## antifluorite Na2S in Fm-3m
DFT-LDA results
formation energy from the elements: -1.2 eV/atom
experiment: formation enthalpy -373.2 kJ/mol (298 K)

## AgMg$_2$Sb in No. 225
DFT (PBEsol) results
lowest zone-center optical phonon frequency (negative if imaginary): 65.55 cm⁻¹

## MoWTiTa in No. 216
TM results
mean atomic volume: 16 Å³ per atom

## Hg2Zn3S2Te3 in R3m, +0.5% biaxial strain in the (10-10) plane
r²SCAN+rVV10 results
strain energy: 0.327 meV atom⁻¹
mean biaxial stress (tension positive): 0.403 GPa

## NbHfN in No. 65
r²SCAN+SOC results
mean atomic volume: 14 Å³ per atom

## Pb3Cd2SeTe4 in R-3m
DFT (PBEsol) results
lowest zone-center optical phonon frequency (negative if imaginary): 27.52 cm⁻¹

## AuGeAs2 in C2/m, +3% biaxial strain in the (100) plane
r²SCAN+SOC results
mean atomic volume: 21 Å³ per atom

## rock-salt indium phosphide, -2.25% [111] uniaxial strain, lateral dimensions fixed
PET-OMat-S (machine-learned potential) results
strain energy: 3.340 meV atom⁻¹
σ (uniaxial, tension positive): -2.259 GPa